{"formula": "TaHfSi2", "sg": "No. 123", "xc": "DFT-LDA", "computed band gap [eV]": 0.0}
{"formula": "Pt3Ir", "sg": "No. 47", "xc": "r2SCAN+rVV10", "computed band gap [eV]": 0.0}
{"formula": "Al3PdCo2", "sg": "No. 164", "xc": "PBEsol+DMFT", "computed band gap [eV]": 0.0}
{"formula": "Co2MoHf2Ta", "sg": "No. 42", "xc": "HSE06 hybrid DFT", "computed band gap [eV]": 0.0}
{"formula": "BiSbGeO5", "sg": "No. 8", "case": "+1.6% [001] uniaxial strain", "xc": "r2SCAN0", "computed band gap [eV]": 4.7}
{"formula": "SrO2", "sg": "No. 63", "xc": "HSEsol", "computed band gap [eV]": 4.4}
{"formula": "Ti2N", "sg": "No. 194", "xc": "HSE12s+SOC", "computed band gap [eV]": 0.0}
{"formula": "HgCd5S5Se", "sg": "No. 156", "xc": "r2SCAN meta-GGA", "computed band gap [eV]": 0.7}